Within r2SCAN+rVV10//rev-vdW-DF2, CH3CH2I adsorbed at Rh(111) with 2.5 nm⁻² of pre-adsorbed Me-amd (1.57 nm² cell, Me-amd: N,N'-dimethylacetamidinate) (remark: the same calculation in rev-vdW-DF2 missed its lab check on clean surfaces; the slab's lower magnetic state isn't used; the clean surface's cell may differ in width) is found to have an adsorption energy relative to that on the clean surface (positive = destabilized) of 0.32 eV.
neutral Hf–O bond hydrolysis in Hf(OH)3–OHf(OH)3 (HfO2 cluster model) in water (hydrolysis, 1 extra explicit water, pure water) was studied in PBE0-D3(BJ)/SMD//B3LYP-D4 (remark: this method missed its lab check; includes the metal's uptake of water; the metal may hold too few waters; forms with a further bridge, which can be much lower, were left out), where its G(reactant complex) − G(separated reactants) at 25 °C equals -23.3 kJ/mol, its transition-state Gibbs energy with respect to the separated reactants (Hf–O scission, 25 °C) equals 14.2 kJ/mol and its relative Gibbs energy of the post-reaction complex (25 °C, separated reactants as zero) equals 8.5 kJ/mol.
gaseous Rh(C5Me5)(C2H4) (name: (ethylene)(pentamethylcyclopentadienyl)rhodium) was studied in G0W0@ωB97X-D3(BJ)//ωB97X-D3(BJ) (remark: not checked against measurements), where its BE of occupied level 13 (levels counted from the highest, degeneracies grouped) equals 13.8 eV, its BE of occupied level 14 (levels counted from the highest, degeneracies grouped) equals 14.0 eV, its BE of occupied level 15 (levels counted from the highest, degeneracies grouped) equals 14.5 eV, its BE of occupied level 16 (levels counted from the highest, degeneracies grouped) equals 14.7 eV, its BE of occupied level 17 (levels counted from the highest, degeneracies grouped) equals 15.0 eV and its BE of occupied level 18 (levels counted from the highest, degeneracies grouped) equals 15.5 eV.
Within RPBE//rev-vdW-DF2, the elementary step CH3CH2OH* ⟶ CH3CHOH* + H* on a Ru(0001) surface precovered with 2,4-dimethylpentadienyl (C7H11) at 1.3 nm⁻² (1.59 nm² cell, dmpd: 2,4-dimethylpentadienyl) (remark: not checked against measurements) is found to have a ΔE_r (each adsorbed species calculated separately) of 0.16 eV.
The reaction N2H4 → NHNH2* + H* (dissociative adsorption) on clean Pt(111) (slab model with a 1.07 nm² lateral cell) was studied in r2SCAN+rVV10 (remark: its electronic state is in doubt), where its TS bond length of the H–N bond that is cleaved equals 1.54 Å and its lower bound on the imaginary frequency of the transition state equals 766 cm-1.
Within rev-vdW-DF2, an ordered monolayer of the sulfonic acid C6H6O3S (R-SO3H → RSO3* + H*, R = phenyl, H* on a surface anion) on uncoated rutile-phase SnO2(110) (remark: not checked against measurements; sensitive to the slab's thickness; a small difference, which magnifies errors) is found to have a ΔE_rxn per additional molecule for a coverage change from 2.33 to 3.11 nm⁻² (exothermic if negative) of -2.0 eV.
An In atom (bonded to 6 O; 3.70 Å from the defect) at an O vacancy holding two H (charge +2; as one H on metal and a hydroxyl; the missing O was bonded to 1 In and 2 Ga; nearest metals Ga at 1.9 Å, In at 2.1 Å, Ga at 2.5 Å, In at 3.1 Å and Ga at 3.5 Å) in amorphous multicomponent oxide with In, Ga and Zn cations in a mole ratio of 2:3:1 was studied in r2SCAN meta-GGA (remark: such values missed their lab check, which had only other elements; a learned potential made the glass), where its ¹¹⁵In C_Q equals 239 MHz and its asymmetry parameter η of the electric field gradient tensor equals 0.83.
Within BEEF-vdW on rev-vdW-DF2 geometries, an ordered monolayer of the phosphonic acid C6H7O3P (R-PO(OH)2 → RPO3* + H2, R = phenyl) on clean Ir(111) (packing density 5.24 molecules/nm², 2 per supercell) (remark: not checked against measurements) is found to have a work function of the unfunctionalized surface of 5.71 eV.
Cr at the Mg position in MgO (magnesium monoxide) (charge +1, spin 3/2, about Oh symmetry, nucleus: Mg with 6 O at 2.08 to 2.12 Å, 2.99 Å from the atom with the most spin, mean of 12 alike) was studied in HSE06 hybrid DFT (remark: the isotropic part lacks core polarization), where its ²⁵Mg A-tensor eigenvalue closest to zero equals -0.16 MHz, its ²⁵Mg A-tensor eigenvalue ranked second by absolute value equals -0.16 MHz and its ²⁵Mg HFC principal component A_ii (largest in magnitude) equals -0.69 MHz.
Within r2SCAN+rVV10, wurtzite AlN with Si on 6.25% of the cation sites and compensating vacancies on 2.08% of the cation sites ((0001) film at -1% biaxial strain, one quasi-random Al44Si3N48 cell, uniform polarization reversal through the layered hexagonal structure) is found to have a mean anion displacement relative to the cations of 1.213 Å and an effective anion charge averaged over the switching path of -2.95 e.
Within ωB97X-D3(BJ), gas-phase protolytic ligand exchange between NbBr5 and (CH3)2NNH2 forming Nb(CH3N(CH3)NH)Br4 and HBr is found to have a ΔS‡ (298 K, 1 bar, singlet path, vs. separated reactants) of -191.0 J/(mol K) and a ZPE correction to the singlet barrier height measured from the isolated reactants of -9.0 kJ/mol.
the cleavage of the Si–Si bond in the Si cluster model SiF3-Si(OH)3 by aqueous OH⁻ (extra explicit waters: 3, etchant: 1 M, mechanism: associative, path: alternative to the lowest found) was studied in ωB97M-V/SMD//B3LYP-D4 (remark: this method missed its lab check; the vibrations don't confirm a saddle), where its Gibbs free energy of activation ΔG‡ at 25 °C for the greatest climb from the reactants or any previously reached minimum equals 92.0 kJ/mol.
A free-standing [100] nanowire (d = 0.45 nm) of ZrN (zirconium(III) nitride) in No. 225 (6 atoms per unit cell, composition Zr3N3, T = 300 K, transport along the wire axis) was studied in PBEsol on rescaled r2SCAN geometries (remark: not checked against measurements; run without spin, though it may be magnetic), where its conductance in the ballistic limit equals 1.44 G₀, its area-specific ballistic conductance G_bal/A equals 0.720 ×10¹⁵ S/m², its ballistic conductance per unit area normalised by its bulk value equals 0.680 and its electrical conductivity normalized to the bulk value for the same constant relaxation time equals 0.345.
An O atom (bonded to 1 In and 2 Ga; 2.63 Å from the defect) at an O vacancy (charge 0; the missing O was bonded to 1 In and 3 Ga; nearest metals Ga at 1.4 Å, In at 2.0 Å, Ga at 2.3 Å, Ga at 2.6 Å and Ga at 3.5 Å) in amorphous In-Ga-Zn oxide (In:Ga:Zn = 1:2:1) was studied in r2SCAN meta-GGA (remark: such values missed their lab check; a learned potential made the glass), where its C_Q(¹⁷O) equals -4.55 MHz and its asymmetry parameter η of the electric field gradient tensor equals 0.78.
The reaction P(SiH3)3(g) + Cl* → P(SiH3)2* + SiH3Cl(g) (exchange with a surface group; the two bonds swap partners) at a surface Si atom on Cl-covered Si(001)-2×1 (2.36 nm² cell) was studied in r2SCAN+rVV10 (remark: not checked against measurements; includes a rearrangement after desorption), where its overall ΔE‡ including the desorption step (greatest rise from any state to any that follows it) equals 1.36 eV.
Within r2SCAN meta-GGA, Ge at the Al position complexed with Zn at the Al position in corundum (aluminum(III) oxide) (charge 0, atom: Ge with 6 O at 1.89 to 1.91 Å, part of the defect) is found to have a net Bader charge on Ge in the ground state of 2.53 e.
As at the O position in ZnO (zinc monoxide) (total magnetic moment 1 μB for q = +2 and 2 μB for q = +1, metastable configuration at q = +2) was studied in HSE06 hybrid DFT (remark: one charge is never the lowest (negative U); a lower electronic state was found), where its mass-weighted lattice relaxation ΔQ between the +2 and +1 charge states equals 2.83 amu^½ Å and its maximum atomic displacement between charge states +2 and +1 equals 0.18 Å.
Within rev-vdW-DF2, an ordered monolayer of the phosphonic acid C12H27O3P (R-PO(OH)2 → RPO3H* + ½ H2, R = dodecyl) on clean Re(0001) (packing density 3.81 molecules/nm², 1 per supercell) (remark: not checked against measurements) is found to have a SAM formation energy per molecule vs the unfunctionalized surface and gas-phase precursor (negative if exothermic) of -3.17 eV, a ΔE_rxn per unit area (vs uncoated surface + gas, negative if exothermic) of -12.1 eV/nm² and a work function of the unfunctionalized surface of 5.27 eV.
Zr substituting for Cu at the (211) twin boundary in θ-CuAl2 (1 solute atom per 0.74 nm²) was studied in RPBE (remark: not checked against measurements; a lower, rearranged form isn't counted; the solute relaxes over 1 Å off that site), where its minimum segregation energy over all sites, relative to a substitutional site in bulk CuAl2 (negative if bound) equals -0.98 eV.
An interstitial B atom in NbSi2 (niobium disilicide) in No. 180 (most stable position, B coordination: 4 Si + 4 Nb, B precursor: B2H6, by-product: H2) was studied in r2SCAN+rVV10 on rescaled r2SCAN geometries (remark: not checked against measurements), where its solution energy E_sol excluding zero-point energy equals 0.97 eV and its ZPE-corrected solution energy (ZPE from r2SCAN) equals 0.64 eV.
Within G0W0 from r2SCAN + r2SCAN relaxation energies, Co at the Ga position in alpha-gallium sesquioxide in No. 167 (remark: less sure for a partly filled d or f shell; the host's gap may be too narrow; not converged with the cell's size; not checked against measurements) is found to have an ε(0/+) − E_v of 1.69 eV.
Within HSE06 hybrid DFT, B at the Si position complexed with antisite Si on the Hf sublattice in HfSiO4 (hafnium(IV) silicate) in No. 141 (charge -2, spin 1/2, about Cs symmetry, nucleus: O with 2 Si at 1.63 to 1.80 Å and 1 Hf at 2.38 Å, 1.8 Å from the atom with the most spin) is found to have a ¹⁷O hyperfine coupling (A_xx + A_yy + A_zz)/3 of -109 MHz, a ¹⁷O dipolar hyperfine coupling T (A∥ = a_iso + 2T) of -7.08 MHz, an eQV_zz/h at the ¹⁷O nucleus of -4.39 MHz, a η_Q of 0.89, a N↑ − N↓ in the atom's Voronoi cell of 0.053 electrons and a spin-up minus spin-down s occupation in the atom's PAW sphere of 0.012 electrons.
Within r2SCAN meta-GGA, a Zn atom (bonded to 4 O; to 5 O without the defect; 3.30 Å from the defect) at interstitial H (charge -1; as H on metal; nearest metals In at 1.9 Å, In at 2.0 Å, In at 2.2 Å, In at 3.0 Å and Zn at 3.3 Å) in amorphous In-Zn oxide (In:Zn = 2:1) (remark: not checked against measurements; a learned potential made the glass; usually not the lowest form at this charge; includes a lasting rearrangement of the glass; without the cell's charged background, about 0.2 eV higher per unit of positive charge; with the core hole its sign may differ) is found to have a Zn 1s binding energy shift in the initial-state approximation, relative to the Zn mean in the pristine film of 0.24 eV and an initial-state Zn 1s core-level binding energy shift relative to the same atom in the defect-free structure of 0.15 eV.
Within LAK with a full core hole on r2SCAN geometries, an O atom (of a hydroxyl; neighbours Zn at 2.17 Å (which has 5 O), In at 2.19 Å (5 O), In at 2.34 Å (6 O); H at 0.969 Å; 0.97 Å from the defect) at interstitial H (charge +1; as a hydroxyl; nearest metals Zn at 2.5 Å, In at 2.6 Å, In at 2.6 Å, In at 3.0 Å and Zn at 3.2 Å) in amorphous In-Zn oxide (In:Zn = 5:1) (1 eV broadening, energy scale calibrated to ZnO's measured peak) (remark: not checked against measurements; a learned potential made the glass) is found to have a cross section at the 1st of 3 maxima in the O K-edge NEXAFS spectrum of 1.31 Mb, an O K-edge XANES peak height (absolute cross section, 2nd of 3 peaks) of 0.98 Mb and an oxygen K-edge X-ray absorption cross section at peak 3 of 3 of 0.85 Mb.